DFT results

HSE06 on r2SCAN geometries run on amorphous gallium zinc oxide with an atomic Ga:Zn ratio of 1:5, Zn atom (bonded to 4 O at 1.91 to 2.05 Å) (the higher in coupling of 2 such), melt-quench model no. 2, without defects (remark: such values missed their lab check; a learned potential made the glass) finished: ⁶⁷Zn C_Q = 17.5 MHz
HSE06 on r2SCAN geometries run on low-density amorphous structure of InGaZnO4 at 4.75 grams per cubic centimetre, Zn atom (bonded to 4 O; 3.09 Å from the defect) at interstitial H (charge -1; as H on metal; nearest metals In at 1.8 Å, Ga at 3.0 Å, Ga at 3.0 Å, In at 3.0 Å and Zn at 3.1 Å) (remark: such values missed their lab check; a learned potential made the glass; usually not the lowest form at this charge) finished: ⁶⁷Zn C_Q = 41.0 MHz
LAK on r2SCAN geometries run on amorphous In-Zn oxide (In:Zn = 1:5), Zn atom (bonded to 4 O; 3.93 Å from the defect) at an O vacancy holding two H (charge 0; as two H on metals; the missing O was bonded to 1 In and 3 Zn; nearest metals Zn at 2.0 Å, Zn at 2.1 Å, In at 2.4 Å, Zn at 2.6 Å and Zn at 2.6 Å) (remark: such values missed their lab check; a learned potential made the glass; the sign means little, as η is near 1) finished: ⁶⁷Zn C_Q = 14.8 MHz
HSE06 on r2SCAN geometries run on amorphous gallium zinc oxide with an atomic Ga:Zn ratio of 1:1, Zn atom (bonded to 5 O at 1.92 to 2.38 Å), melt-quench model no. 2, without defects (remark: such values missed their lab check; a learned potential made the glass) finished: ⁶⁷Zn C_Q = -25.9 MHz
LAK on r2SCAN geometries run on amorphous In-Zn oxide (In:Zn = 1:2), Zn atom (bonded to 4 O at 1.94 to 2.04 Å), defect-free, quenched sample 1 (remark: such values missed their lab check; a learned potential made the glass) finished: ⁶⁷Zn C_Q = 29.5 MHz
HSE06 on r2SCAN geometries run on amorphous Ga-Zn oxide (Ga:Zn = 1:2), Zn atom (bonded to 4 O; 3.40 Å from the defect) at an O vacancy holding two H (charge +2; as one H on metal and a hydroxyl; the missing O was bonded to 1 Ga and 3 Zn; nearest metals Ga at 1.9 Å, Zn at 1.9 Å, Zn at 2.1 Å, Zn at 2.8 Å and Zn at 3.3 Å) (remark: such values missed their lab check; a learned potential made the glass) finished: ⁶⁷Zn C_Q = -14.5 MHz
HSE06 on r2SCAN geometries run on amorphous oxide with a metal composition of In:Ga:Zn = 3:1:2, Zn atom (bonded to 4 O; 3.65 Å from the defect) at an O vacancy (charge +2; the missing O was bonded to 3 In and 1 Ga; nearest metals Ga at 2.2 Å, In at 2.3 Å, In at 2.4 Å, In at 2.5 Å and Zn at 3.2 Å) (remark: such values missed their lab check; a learned potential made the glass) finished: ⁶⁷Zn C_Q = 17.2 MHz
LAK on r2SCAN geometries run on amorphous oxide with a metal composition of In:Ga:Zn = 4:2:3, Zn atom (bonded to 4 O; 3.96 Å from the defect) at an O vacancy holding one H (charge +1; as H on metal; the missing O was bonded to 2 In and 2 Ga; nearest metals Ga at 1.8 Å, Ga at 2.1 Å, In at 2.5 Å, In at 2.5 Å and Zn at 3.2 Å) (remark: such values missed their lab check; a learned potential made the glass) finished: ⁶⁷Zn C_Q = 21.4 MHz
r2SCAN with semicore states run on amorphous oxide with a metal composition of In:Ga:Zn = 1:1:2, Zn atom (bonded to 4 O at 1.95 to 2.10 Å), melt-quench model no. 6, without defects (remark: such values missed their lab check; a learned potential made the glass) finished: ⁶⁷Zn C_Q = 24.7 MHz
r2SCAN run on amorphous oxide with a metal composition of In:Ga:Zn = 3:1:1, Zn atom (bonded to 5 O at 1.92 to 2.35 Å), melt-quench model no. 2, without defects (remark: such values missed their lab check; a learned potential made the glass) finished: ⁶⁷Zn C_Q = -24.8 MHz, η (EFG) = 0.26
r2SCAN with semicore states run on amorphous In-Ga-Zn oxide (In:Ga:Zn = 1:3:6), Zn atom (bonded to 4 O at 1.89 to 2.03 Å) (the higher in coupling of 2 such), defect-free, quenched sample 3 (remark: such values missed their lab check; a learned potential made the glass) finished: ⁶⁷Zn C_Q = -20.2 MHz
LAK on r2SCAN geometries run on amorphous oxide with a metal composition of In:Ga:Zn = 1:2:1, Zn atom (bonded to 4 O; 2.83 Å from the defect) at interstitial H (charge -1; as H on metal; nearest metals Zn at 1.8 Å, In at 1.9 Å, Zn at 2.8 Å, Ga at 3.0 Å and Zn at 3.2 Å) (remark: such values missed their lab check; a learned potential made the glass; usually not the lowest form at this charge; includes a lasting rearrangement of the glass) finished: ⁶⁷Zn C_Q = -21.0 MHz